## OsO3 (P6/mmm)
HISS results
volume: 10 Å³/atom

## Fe₇Nb₆ (R3̄m), pressure: 4 GPa
PET-OMat-S (machine-learned potential) results
volume: 14 Å³/atom

## CuSr₂N₂O₈ (C2/m)
MACE-MPA-0 (machine-learned potential) results
lowest optical phonon at the zone centre (negative if imaginary): 70.49 cm⁻¹

## Ti₃Te₄ (C2/m), pressure: 4.5 GPa
SevenNet-0 (machine-learned potential) results
volume: 22 Å³/atom

## Nb2V2B3 (C2/m), on the lattice of Nb2V2C3
optB88-vdW results
density of states within about 0.2 eV of the Fermi level: 0.402 states/eV per atom

## Tl3NaS2 (P-4m2)
DFT (PBEsol) results
volume: 29 Å³/atom

## FeMn (Cmmm)
MEAM (force field) results
bulk modulus: 146 GPa

## Sr₂AlTaO₆ (strontium aluminum tantalate) (P4/mmm), initial space group P4/mmm, form 1
RS-DDH results
calculated smallest direct gap: 4.976 eV

## YB2C (Pmma), on the lattice of UB2C
DFT (PBEsol) results
mean distance to the nearest neighbour: 1.715 Å
mean distance from the Y site to its 16 nearest neighbours: 2.702 Å

## AuIrRh₂Mg₄ (R3̄m)
DFT (r2SCAN) results
volume: 15 Å³/atom

## BaKBiTe3 (P21/m), on the lattice of BaAgBiTe3
DFT (r2SCAN) results
mean electron effective mass: 0.15 m_e

## PbTe (P63/mmc), started as NiAs type
hybrid DFT (HSE06) results
calculated band gap: 0.4 eV
observed: PbTe (phase not stated): band gap = 0.3 eV (300 K, direct, at L point)